Calculated properties

crystal, symmetry, case, theory, remark, result
ordered Hf0.5Zr0.5O2, Pc, "N substitutional on O next to a W substitutional on Hf, polar orthorhombic phase, Hf and Zr in alternate (001) planes, charge -1, spin 1, on the O site with 2 Hf and 2 Zr at a mean 2.19 Å, about C1 symmetry, nucleus: Zr with 7 O at 2.04 to 2.25 Å, 3.44 Å from the atom with the most spin", r2SCAN on HSE06 geometries, hardly checked against measurements for such a metal; the isotropic part is numerically unsure by about 3 MHz; the isotropic part lacks core polarization; in a test radical the isotropic part was over 25% off the all-electron value, isotropic component of the ⁹¹Zr hyperfine tensor -5.32 MHz
amorphous oxide of In and Zn in the atomic ratio 2:1, -, "O atom (bonded to 3 In and 1 Zn at 2.01 to 2.26 Å), non-defective cell, melt-quench realization 4", LAK on r2SCAN geometries, such values missed their lab check; a learned potential made the glass, ¹⁷O quadrupolar coupling constant C_Q 1.18 MHz